Simulation summary

With r²SCAN, we obtain for an O vacancy holding one H in amorphous SnO2 (mean over sites, Fermi level at the conduction band minimum, against ½O2 and ½H2) (remark: a learned potential made the glass; not checked against measurements) an E_f (q = +1) of 2.53 eV.
With r²SCAN, we obtain for B_Si at the coincidence interface of tetragonal MoSi2(110) with elemental Ru(0001) (one solute atom per 1.24 nm², matched at 7:19 surface cells, rotated by 4.2°, Ru strained by 1.6% and 1.3%) (remark: not checked against measurements; an idealized interface, with no sites tried inside the Ru; the conductor would break within itself first) a ΔE_seg (substitutional in bulk MoSi2 → Ru fracture surface, negative means binding) of -0.83 eV.
Calculations on an In atom (bonded to 6 O; 3.57 Å from the defect) at interstitial H (charge -1; as a hydroxyl; nearest metals Zn at 2.5 Å, Zn at 2.6 Å, In at 2.8 Å, Ga at 3.0 Å and In at 3.2 Å) in amorphous multicomponent oxide with In, Ga and Zn cations in a mole ratio of 2:1:3 with r²SCAN (remark: not checked against measurements; a learned potential made the glass; it may ionize in a larger cell; metals trap two of the electrons, and in HSE06 such forms are almost never as stable as charge +1; includes a lasting rearrangement of the glass; without the cell's charged background, about 0.2 eV higher per unit of positive charge; with the core hole its sign may differ) yield an initial-state In 1s core-level shift (CLS) from the mean In binding energy in the defect-free film of 0.08 eV and an initial-state chemical shift of the In 1s XPS binding energy from the same atom's defect-free value of 0.35 eV.
Calculations on Be on Ga's site next to a vacancy of O in beta-Ga2O3 in C2/m (on the Ga site with 6 O neighbours at a mean 2.00 Å and the O site with 3 Ga neighbours at a mean 1.87 Å, net spin 1 μB at charge 0 and 0 μB at charge -1, in a metastable form at charge 0) with HSE06 (remark: one charge is never the lowest (negative U); such values missed their lab check) yield a structural relaxation energy of the q = 0 state from the atomic positions of the q = -1 state of 1.25 eV, a Huang–Rhys factor in charge state 0, starting from the geometry of charge state -1 of 39, an effective phonon energy ħΩ in charge state 0, along the 0/-1 configuration coordinate of 27 meV, a structural relaxation energy of the q = -1 state from the atomic positions of the q = 0 state of 1.41 eV, a Huang–Rhys factor in charge state -1, starting from the geometry of charge state 0 of 37 and an effective phonon energy ħΩ in charge state -1, along the 0/-1 configuration coordinate of 34 meV.
With HSEsol, we obtain for the Li_Mg–Li_Mg complex in rock-salt MgO (in its lowest form at each charge) (remark: the pair may not be bound; not checked against measurements) a ΔV_rel (q = -2, E_F = E_V) of 2.0 Å³, a defect relaxation volume in charge state -2 at E_F = E_CBM of -18.3 Å³, a min. slope of formation energy vs. (001) biaxial tensile strain across orientational variants of the defect, q = -2, E_F = VBM of -34 meV/%, an upper bound over defect orientations of the formation energy change per unit tensile biaxial strain in the (001) plane, charge -2, Fermi level at VBM of -29 meV/%, a lowest slope of formation energy vs. tensile strain among defect orientations, uniaxial stress along [110], charge -2, Fermi level at the valence band maximum of -16 meV/% and an upper limit over orientations of the formation energy vs. tensile strain slope, uniaxial stress along [110], charge -2, Fermi energy at the valence band edge of -13 meV/%.
Calculations on neutral Si–O bond hydrolysis in Si(OH)2F–OSiH3 (SiO2 cluster model) in water (4 further explicit waters, in pure water, an alternative to the lowest path found, associative path) with LC-ωPBE-D3(BJ)/SMD//B3LYP-D4 (remark: this method missed its lab check) yield a Δ‡G at 25 °C (greatest increase from the reactants or any preceding local minimum) of 61.6 kJ/mol.
Calculations on one impact of a neutral 5 eV Cl atom on initially bare Si(100), with buckled dimers (p(2×2)), after adding 13.5 F per nm² (incident along the normal, aimed at a point 0.1 Å from the highest Si atom, on a line that passes 1.30 Å from F 0.8 Å above the top and 1.50 Å from F 0.6 Å above the top, slab at 0 K) with r²SCAN molecular dynamics (remark: not checked against measurements; one trajectory, not a mean) yield a relaxed retained-Cl depth below the host's top atom, negative above it of -1.5 Å, a post-relaxation number of broken bonds between the remaining slab atoms of 1 and a count of newly formed bonds among the remaining slab atoms after relaxation of 0.00.
Calculations on a vacant O site near the interface of SiO2 on both polar faces of GaN (6.1 Å into the amorphous SiO2 from interface 1, the Ga face, (0001), of GaN against SiO2, total charge +1, reaction: Si-H-Si → Si-Si + H on a nearby anion) with HSE06 (remark: one path at one site in one model; more than one step, with one saddle converged; the products have a lower arrangement; not checked against measurements) yield an energy of the transition state relative to the final state of 0.74 eV.